Computed values

- tetragonal Al2CuCo3 (space group P4mm), -3% (001) biaxial strain: PBEsol average DOS within approximately ±0.2 eV of the Fermi level 0.743 states/eV per atom, degree of spin polarisation around E_F -31.62 %, largest atomic spin magnetic moment 1.353 μB, strain energy per atom 10.09 meV atom⁻¹, direction-averaged in-plane stress σ_ip (positive for tension) -4.429 GPa
- rhombohedral MoTa4 (space group R-3m): OFR2 average DOS within approximately ±0.2 eV of the Fermi level 1.046 states/eV per atom
- YPdP (space group P63/mmc): WC average DOS within approximately ±0.2 eV of the Fermi level 0.375 states/eV per atom
- tetragonal ZnRhPtTi (space group I-4m2), at the lattice parameters of TiPtNiZn: r²SCAN+rVV10 average DOS within approximately ±0.2 eV of the Fermi level 0.384 states/eV per atom, mean Fermi speed 6.062 10⁵ m/s
- orthorhombic ordered Hf3Te0.5Se1.5 (space group Amm2), +1.5% (001) biaxial strain: LDA average DOS within approximately ±0.2 eV of the Fermi level 0.390 states/eV per atom
- rock-salt InAs (space group Fm-3m): WC average DOS within approximately ±0.2 eV of the Fermi level 0.567 states/eV per atom, mean Fermi speed 8.442 10⁵ m/s, isotropically averaged Drude plasma energy 7.324 eV, orientation-averaged ρλ product 8.876 10⁻¹⁶ Ω m²
- orthorhombic AlZr3 (space group Pmmn): AM05 (remark: doubtful: the average over energy may be far from the value at the Fermi level itself, and can even change the other way) average DOS within approximately ±0.2 eV of the Fermi level 0.926 states/eV per atom
- tetragonal RuCa2N2 (space group I4/mmm): r2SCAN (remark: doubtful) average DOS within approximately ±0.2 eV of the Fermi level 0.403 states/eV per atom
- hexagonal AlPd2Y (space group P6_3/mmc): vdW-DF average DOS within approximately ±0.2 eV of the Fermi level 0.545 states/eV per atom
- tetragonal PbAl4 (space group I4/m): mBEEF average DOS within approximately ±0.2 eV of the Fermi level 0.427 states/eV per atom
- PdCu2Ga (space group P4/mmm): HSE06 average DOS within approximately ±0.2 eV of the Fermi level 0.301 states/eV per atom, mean Fermi speed 8.789 10⁵ m/s, VRH shear modulus G 44.44 GPa, VRH Young's modulus 120.7 GPa, elastic stiffness coefficient c11 174.3 GPa, elastic stiffness coefficient c12 132.6 GPa
- hexagonal NbZrSiC (space group P6_3mc): HSEsol+SOC average DOS within approximately ±0.2 eV of the Fermi level 0.399 states/eV per atom
- T′-CuLa2O4, +3% (110) biaxial strain, out-of-plane dimension fixed: AM05 average DOS within approximately ±0.2 eV of the Fermi level 0.141 states/eV per atom
- trigonal AlLaGe2 (space group P-3m1): HSE06 average DOS within approximately ±0.2 eV of the Fermi level 0.322 states/eV per atom
- Zn5Cu4 (space group I4/mmm): HSEsol average DOS within approximately ±0.2 eV of the Fermi level 0.179 states/eV per atom
- orthorhombic Zn2PtZr (space group Cmcm): SOGGA average DOS within approximately ±0.2 eV of the Fermi level 0.334 states/eV per atom
- LiMgPdSn-type GaCoFeCr: r2SCAN (remark: doubtful: the cells may be in different spin or electronic states, so their differences needn't come from the stated change) average DOS within approximately ±0.2 eV of the Fermi level 1.115 states/eV per atom, mean Fermi speed 2.095 10⁵ m/s, degree of spin polarisation around E_F -11.47 %, largest atomic spin magnetic moment 2.198 μB
- trigonal Zr2ScN3 (space group P-3m1): HISS+SOC average DOS within approximately ±0.2 eV of the Fermi level 0.212 states/eV per atom
- hexagonal AlRuTa (space group P-62m): r²SCAN+rVV10 average DOS within approximately ±0.2 eV of the Fermi level 0.386 states/eV per atom
- Ti3NiRh2 (space group P4/mmm): PBEsol+SOC average DOS within approximately ±0.2 eV of the Fermi level 1.299 states/eV per atom
- Y6AlSn (space group P4/mmm), on the lattice of Sc6AlSn: LDA average DOS within approximately ±0.2 eV of the Fermi level 0.986 states/eV per atom
- orthorhombic Al2Co3Ge2 (space group Immm), +0.5% (100) biaxial strain: HSE06 average DOS within approximately ±0.2 eV of the Fermi level 0.261 states/eV per atom, strain energy per atom 0.494 meV atom⁻¹, direction-averaged in-plane stress σ_ip (positive for tension) 1.484 GPa
- rhombohedral HgMn4STe4 (space group R3m), at the lattice parameters of Mg4HgSTe4: PBEsol average DOS within approximately ±0.2 eV of the Fermi level 0.382 states/eV per atom, degree of spin polarisation around E_F -74.95 %, largest atomic spin magnetic moment 4.525 μB
- tetragonal Fe2MnTi3 (space group P4/mmm): WC average DOS within approximately ±0.2 eV of the Fermi level 0.556 states/eV per atom, degree of spin polarisation around E_F -40.39 %, largest atomic spin magnetic moment 0.640 μB